Calculated properties

With evGW0@r2SCAN, we obtain for Rb2H2S in C2/c a calculated VBM–CBM gap of 5.69 eV.